DFT results

At the ωB97M-V/SMD//B3LYP-D4 level, aqueous Si–N hydrolysis of the Si(NH2)3-NHSi(NH2)3 cluster model of SiN_x with water as the attacking species (3 further explicit waters, in pure water, associative path) (remark: this method missed its lab check; ωB97M-V's Si-N barriers are far below those from measured etch rates) shows an effective activation Gibbs energy at 25 °C (maximum rise above the lowest preceding minimum, reactants included) of 72.1 kJ mol⁻¹ and a log10(k_Eyring/s⁻¹) per bond at 25 °C in pure water of 0.2. According to r²SCAN-D4/SMD//B3LYP-D4, the rupture of the Ge–N linkage of Ge(OH)3-NHGe(OH)3, a molecular model of the oxidised germanium nitride surface, by the F⁻ anion in aqueous medium (3 further explicit waters, etchant at 1 mol/L, associative path) (remark: this method missed its lab check) has an effective activation Gibbs energy at 25 °C (maximum rise above the lowest preceding minimum, reactants included) of 36.5 kJ mol⁻¹ and a log₁₀(k_TST/s⁻¹) per bond (25 °C, [etchant] = 1 M) of 6.4.